We ran hybrid DFT (HSE06) on a Be atom occupying a Bi lattice site in rhombohedral bismuth triselenide and found that its nearest-neighbour Be–Se distance, charge state +1 is 2.23 Å, its off-center distance of the Be dopant, charge state +1 is 0.91 Å, its nearest-neighbour Be–Se distance, charge state -1 is 2.18 Å and its off-center distance of the Be dopant, charge state -1 is 1.02 Å.